crystal & space group & case & method & remark & result \\
\hline
Fe$_{4}$CoAl & - & (110)-oriented film, thickness ≈ 8 Å, Ga substituted for the outermost Al & hybrid DFT (HSE06) & - & work function Φ 4.75 eV \\
Pd5Ni & P4/mmm & - & DFT (r2SCAN) & - & atomic volume 14.3 Å³ per atom \\
monoclinic Sr$_{3}$Au$_{4}$Al$_{2}$ & C2/m, No. 12 & (010) face, slab thickness = 6.9 Å & DFT (r2SCAN) & - & work function Φ 3.02 eV \\
monoclinic Mo$_{2}$VSe$_{6}$ & Cm, No. 8 & - & PBEsol+DMFT & - & largest long-lived d-shell local moment in the paramagnetic state 0.405 μB; largest unscreened (instantaneous) d-shell local moment 1.849 μB \\
tetragonal Mn$_{2}$Fe$_{4}$Ga$_{2}$C & P4/mmm, No. 123 & - & hybrid DFT (HSE06) & - & ΔE$_{f}$ -0.04 eV atom⁻¹ \\
orthorhombic CaMg$_{2}$Rh & Cmcm, No. 63 & - & DFT (r2SCAN) & - & average DOS within approximately ±0.4 eV of the Fermi level 0.449 states/eV per atom \\
Cr2Rh2C & R-3m & - & DFT (PBEsol) & - & atomic volume 11.0 Å³ per atom \\
tetragonal CrNi$_{14}$Ga & P4/mmm, No. 123 & neutral missing Ni atom (site 1 of 5), 32 atoms per supercell, pure elements as reference & DFT (PBEsol) & - & E$_{f}$ 1.43 eV \\
C54 TiSi2 & Fddd & Er substituting for Ti, 1 in 12 & SevenNet-l3i5 (machine-learned potential) & - & substitution energy 1.17 eV \\
tetragonal Sr$_{2}$Ti$_{2}$AsSbOF$_{2}$ & I4mm, No. 107 & substitutional N on the O site, 1 out of 4 & DFT (PBEsol) & - & substitution energy 2.25 eV \\
HfTi4C5 & C2/m & - & hybrid DFT (HSE06) & - & average DOS within approximately ±0.2 eV of the Fermi level 0.098 states/eV per atom \\
triclinic Li$_{2}$ZnSiSeSTe$_{2}$ & P1, No. 1 & - & hybrid DFT (HSE06) & doubtful & directionally averaged hole effective mass (harmonic mean) 0.829 m₀ \\